DFT results

At the r2SCAN level, the (001) facet of elemental cadmium in I4/mmm (slab thickness = 13.1 Å) shows a density of states within about 0.2 eV of the Fermi energy of 0.430 states/eV per atom.

According to optB86b-vdW, a 2D sheet of ZrTiSe₃Te in Pm (5-layer) (remark: doubtful: differences from other cells or methods may come from unequal k-meshes, smearings or other settings) has a density of states within about 0.2 eV of the Fermi energy of 0.276 states/eV per atom.

According to PBE, the (101̄0) facet of TaTiB₂ in R3̄m (slab thickness = 3.7 Å) has a density of states within about 0.2 eV of the Fermi energy of 0.656 states/eV per atom.

According to r2SCAN, a sheet of PdNb2S6 in C2/m (2 layers) has a density of states within about 0.2 eV of the Fermi energy of 0.148 states/eV per atom.

According to PBE, RuCoNiAl in F4̄3m has a density of states within about 0.2 eV of the Fermi energy of 0.954 states/eV per atom, an avg. Fermi velocity v_F of 1.974 10⁵ m/s, a near-E_F spin polarization of 21.00 % and a maximum spin magnetic moment on a single atom of 1.027 μB.

At the PBE level, Pb3C2Ge in P3m1 shows a density of states within about 0.2 eV of the Fermi energy of 0.210 states/eV per atom.

At the LDA level, a 2D sheet of ordered Hf₀.₅Ti₀.₅Se₂ in C2/m (1L) (remark: doubtful) shows a density of states within about 0.2 eV of the Fermi energy of 0.180 states/eV per atom.

According to r2SCAN, the (001) facet of CoAl₂ in I4/mmm (slab thickness = 4.1 Å) has a density of states within about 0.2 eV of the Fermi energy of 1.235 states/eV per atom.

According to PBEsol, the (001) surface of rock-salt NbC in Fm-3m (8.9 Å film) has a density of states within about 0.2 eV of the Fermi energy of 0.395 states/eV per atom.

At the PBEsol level, the (001) facet of zirconium diarsenide in Pnma (slab thickness = 18.0 Å) (remark: doubtful) shows a density of states within about 0.2 eV of the Fermi energy of 0.111 states/eV per atom.

At the PBE level, the (101̄0) facet of HfZr₂N₃ in P3̄m1 (slab thickness = 11.1 Å) shows a density of states within about 0.2 eV of the Fermi energy of 0.368 states/eV per atom.

At the PBEsol level, the (010) facet of FeNiB₂ in Amm2 (slab thickness = 7.1 Å) shows a density of states within about 0.2 eV of the Fermi energy of 0.591 states/eV per atom, a near-E_F spin polarization of -23.29 % and a maximum spin magnetic moment on a single atom of 1.911 μB.

According to WC, the (112̄0) facet of TaVC in P3m1 (slab thickness = 4.5 Å) has a density of states within about 0.2 eV of the Fermi energy of 0.906 states/eV per atom.

According to PBE, the (010) surface of ZrTi2N3 in Immm (8.8 Å film) has a density of states within about 0.2 eV of the Fermi energy of 0.496 states/eV per atom.

According to PBEsol, the (100) facet of ZrGeSb in P4/nmm (slab thickness = 3.8 Å) (remark: doubtful) has a density of states within about 0.2 eV of the Fermi energy of 0.747 states/eV per atom.

According to LDA, the (11-20) surface of PtTe2 in P-3m1 (10.1 Å film) has a density of states within about 0.2 eV of the Fermi energy of 0.426 states/eV per atom.

According to PBE, the (010) facet of C54 titanium disilicide (slab thickness = 10.2 Å) has a density of states within about 0.2 eV of the Fermi energy of 0.563 states/eV per atom.

According to LDA, PtNi3Al4 in P4/mmm has a density of states within about 0.2 eV of the Fermi energy of 0.407 states/eV per atom.

At the PBEsol level, TaNbAsP in Imm2 shows a density of states within about 0.2 eV of the Fermi energy of 0.164 states/eV per atom, an avg. Fermi velocity v_F of 3.516 10⁵ m/s, a shear modulus (VRH average) of 110.6 GPa and a modulus of elasticity (Hill average) of 279.5 GPa.

According to optB88-vdW, AgCu₂Al₃ in C2 has a density of states within about 0.2 eV of the Fermi energy of 0.306 states/eV per atom.

At the LDA (VWN) level, a (010)-oriented film of NiTi (thickness ≈ 10 Å, Pd substituted for the outermost Ni) shows a density of states within about 0.2 eV of the Fermi energy of 1.302 states/eV per atom.

At the PBE level, the (001) surface of Hf2ZrC3 in Immm (9.8 Å film) shows a density of states within about 0.2 eV of the Fermi energy of 0.341 states/eV per atom.

At the PBEsol level, the (010) surface of NbMo5 in Cmmm (8.9 Å film) shows a density of states within about 0.2 eV of the Fermi energy of 0.864 states/eV per atom.

At the PBE level, the (100) facet of NbReSi₄ in C2/m (slab thickness = 7.9 Å) shows a density of states within about 0.2 eV of the Fermi energy of 0.576 states/eV per atom.

According to PBE, a (111) film of AuAg3 (about 10 Å thick, with In for the outermost Ag) (remark: doubtful) has a density of states within about 0.2 eV of the Fermi energy of 0.251 states/eV per atom.

At the PBEsol level, a (100)-oriented film of IrCoGeSi (slab thickness of about 14 Å, indexed in the ordered cell, Ge atoms nearest the surface replaced with Ta) shows a density of states within about 0.2 eV of the Fermi energy of 0.446 states/eV per atom.

At the LDA level, the (010) surface of NbW in Cmme (4.6 Å film) shows a density of states within about 0.2 eV of the Fermi energy of 1.200 states/eV per atom.

At the PBE+D3(BJ) level, TiVSnS₆ in Cm shows a density of states within about 0.2 eV of the Fermi energy of 0.399 states/eV per atom, a near-E_F spin polarization of 36.54 % and a maximum spin magnetic moment on a single atom of 0.649 μB.

At the PBEsol level, the (100) facet of Ti₃CN₂ in C2/m (slab thickness = 4.5 Å) shows a density of states within about 0.2 eV of the Fermi energy of 0.442 states/eV per atom.

At the LDA level, AlVSe₂S₂ in Pm shows a density of states within about 0.2 eV of the Fermi energy of 0.432 states/eV per atom, a near-E_F spin polarization of 15.30 % and a maximum spin magnetic moment on a single atom of 0.171 μB.

At the PBEsol level, W₃Ge₂Si₄ in C2/m shows a density of states within about 0.2 eV of the Fermi energy of 0.159 states/eV per atom.

According to r2SCAN, the (101̄0) facet of 211 MAX phase Nb₂AlC (slab thickness = 10.8 Å) has a density of states within about 0.2 eV of the Fermi energy of 0.549 states/eV per atom.